Calculated properties

[LDA] F6 In2 Ti1 in C2/m, shear strain of +3% between the [001] and [010] directions (remark: doubtful: the cells may differ in a second way, such as a distortion that only some of them made, so their differences needn't come from the stated change): shear component of the stress tensor = -0.165 GPa
[rev-vdW-DF2] AgF2H in P63/mmc, +1.5% shear strain between [1-100] and [0001]: shear component of the stress tensor = 0.067 GPa
[r²SCAN] Cr6 N2 Pd1 Pt1 in Fm-3m, shear strain of +6.75% between the [001] and [110] directions (remark: doubtful): shear component of the stress tensor = 3.682 GPa
[optB88-vdW] Ir2SnPb3 in Pn-3m, +4.5% shear strain between [001] and [110]: shear component of the stress tensor = 0.734 GPa
[MACE-MPA-0 (machine-learned potential)] Al4 Nb5 Ti1 W2 in I4mm, shear strain of +2.4% between the [110] and [001] directions: shear component of the stress tensor = 1.874 GPa